Crystal & Symmetry & System & Functional & Remark & Result \\
\hline
Fe$_{3}$Ni$_{2}$Pt$_{6}$Sn$_{2}$ & I-43m & - & DFT (r2SCAN) & - & mass density 14.46 g cm⁻³; energy above the convex hull of competing phases 225 meV/atom; cohesive energy per atom 5.09 eV per atom; total DOS at the Fermi energy 0.42 per eV per atom \\
NaCa$_{3}$Nb$_{4}$O$_{12}$ & Pm & - & DFT (r2SCAN) & - & cell volume per atom 12 A^3/atom \\
CuS & R-3m & spin-orbit: if heavy & DFT (r2SCAN) & - & logarithmically averaged phonon energy ħω_log 11.1 meV; London magnetic penetration depth of the defect-free crystal (r2SCAN plus any SOC correction) 56 nm; ξ$_{clean}$ (r²SCAN, incl. spin-orbit coupling correction, if any) 232 nm; relative width of the superconducting gap distribution on the Fermi surface in r2SCAN, with any spin-orbit coupling correction 39 %; r2SCAN λ⟨ω²⟩ with spin-orbit correction where applied 208 meV² \\
Ag$_{3}$Ge & Pmmn & - & DFT (r2SCAN) & - & theoretical E$_{gap}$ 0.0 eV \\
TmIrTe & F-43m & - & hybrid DFT (HSE06) & 4f levels left out & theoretical E$_{gap}$ 0.0 eV \\
Pt$_{2}$BiS & P4/nmm & - & DFT (r2SCAN) & - & enthalpy of formation -0.1 eV per atom \\
Ti$_{2}$MoZn & P4/mmm & spin-orbit: if heavy & r2SCAN with the coupling to phonons & - & γ (r2SCAN, with SOC correction if any) 14.25 mJ/(mol K²) \\
RuInGa$_{2}$ & P2$_{1}$/c & temperature: 300, bands: hse06, carriers: holes, doping: 19 & strained cells' levels (r2SCAN, without spin-orbit coupling) & - & DP constant for holes 1.7 eV \\
Ga$_{3}$O$_{3}$(BO$_{3}$) & P6$_{3}$/m & - & DFT (r2SCAN) & - & theoretical E$_{gap}$ 3.9 eV \\
Cs6Cu2Si2Te7Se & Cm & - & DFT (r2SCAN) & - & bulk modulus 14 GPa \\
Mg3BeS4 & I-42m & - & DFT (r2SCAN) & - & total magnetic moment per atom 0.0 μB per atom \\
Cu$_{4}$B$_{4}$TeSe$_{7}$ & P2 & - & hybrid DFT (HSE06) & - & ε$_{inf}$ 7.97; wavenumber of the lowest optical phonon at the Γ point 69 cm⁻¹; highest Γ-point phonon frequency including LO–TO splitting 647 cm⁻¹ \\
MgAl$_{14}$O$_{18}$(NO$_{3}$)$_{2}$(OH)$_{6}$ & P-1 & - & r2SCAN+rVV10 & - & cell volume per atom 9 A^3/atom \\
Li$_{3}$NiIr$_{5}$Zn & P1 & - & DFT (r2SCAN) & - & bulk modulus 188 GPa \\
SrIn$_{2}$As$_{2}$ & P6$_{3}$/mmc & - & Meep, on r2SCAN & - & wire-grid PER at 365 nm 54.5 dB; WGP transmittance at 365 nm 59 % \\
HfTaNi(101) surface & P4/mbm & no spin & DFT (r2SCAN) & - & E$_{vac}$ − E$_{F}$ 4.0 eV \\